We ran MACE-MPA-0 (machine-learned potential) on V(Al)^× in tetragonal AlFe5Ti4 [P4/mmm, #123] (40-atom simulation cell, with respect to the elemental phases) and found that its E_f is 3.54 eV.